compound  symmetry  method  remark  average electron effective mass [mₑ]
ordered MgPbSe1.5Te0.5  P1  r2SCAN+SOC  doubtful  0.35